Task: estimate the HSE06 hybrid DFT result for a Pt-on-Au substitution (PtAu) in rhombohedral Sc₄AuCu₂Ga (space group No. 166) (1/4 substitution).
Answer: density of states N(E) averaged over approximately EF ± 0.4 eV 0.506 states/eV per atom

Task: estimate the GGA-PBEsol result for Cr4Ru (space group I4/m).
Answer: calculated energy band gap 0.00 eV

Task: estimate the r2SCAN meta-GGA result for the (1 1 0) tetragonal Hf₃MoRu₂ surface (space group No. 123) (t_film = 6.8 Å).
Answer: mean nearest-neighbour distance 2.750 Å, film thickness measured between the outermost atomic centers 4.763 Å and minimum atomic pair distance r_min 2.671 Å

Q: What does r²SCAN+SOC give for the (100) surface of Y2ScTe2 (space group P4/mbm) (12.0 Å film) (remark: doubtful: it includes the strain energy of another functional's geometry)?
A: The surface energy per unit area is 0.86 J/m2.

Q: What does r²SCAN+D3(BJ) give for a sheet of PdCo2Ta4Se12 (space group C2/m) (1 layer) (remark: doubtful)?
A: The work function φ is 5.38 eV.

Task: estimate the r2SCAN meta-GGA result for orthorhombic SrPtSn₃ (space group No. 42).
Answer: density of states N(E) averaged over approximately EF ± 0.4 eV 0.339 states/eV per atom, isotropic shear modulus μ (Hill approximation) 20.23 GPa, Hill Young's modulus EH 55.37 GPa, Poisson's ratio from the Hill-averaged bulk and shear moduli 0.368, vL (polycrystal) 3.470 km/s and polycrystalline transverse sound velocity 1.583 km/s

Task: estimate the DFT-LDA result for the (101̄0) ReB2-type RuB₂ surface (t_film = 5.0 Å) (remark: doubtful).
Answer: density of states N(E) averaged over approximately EF ± 0.2 eV 0.325 states/eV per atom

Task: estimate the N12-SX result for the (1 0 0) tetragonal ordered Mg₀.₂Hg₀.₈Se surface (space group No. 119) (t_film = 6.5 Å).
Answer: ionisation energy 5.49 eV